Computed values

Within rev-vdW-DF2, CH3CH(CH3)OH adsorbed on Mo(110) precovered with 1.8 CH2CHCHCH2 per nm² (1.12 nm² cell) (remark: the layer has a lower arrangement that the search missed) is found to have a closest O(ads)–Mo(surf) contact of 2.37 Å, a carbon–carbon bond length in the adsorbate of 1.51 Å and an intramolecular C–O bond length of the adsorbed species of 1.49 Å.